Computed values

Task: estimate the RPBE result for mitrofanovite Pt3Te4(0001).
Answer: ΔE_O (RPBE) 2.07 eV